Calculated properties

DFT (r2SCAN) run on (11-20)-oriented ordered LiBaP0.5Sb0.5 surface (P-6m2), 9.4 Å thick film finished: computed smallest direct gap = 1.086 eV
DFT (r2SCAN) run on V3B2 (P4/mbm), Zn dopant on a vanadium site (12-fold site), 1 in every 18 substituted finished: a = 5.699 angstrom, cell parameter along the c axis = 3.012 angstrom, average distance from the impurity site to the 12 nearest atoms = 2.516 angstrom, ΔV_atom/V_atom = 0.084 %
HSE03 run on (110)-oriented chalcopyrite In0.5Ga0.5Sb surface, 11.2 Å thick film finished: electron affinity = 3.8 eV
DFT-PBEsol run on Zr2Ir3PtSi4 (P-4m2), neutral Zr vacancy, 30-atom cell, from the pure elements finished: E_form = 3.8 eV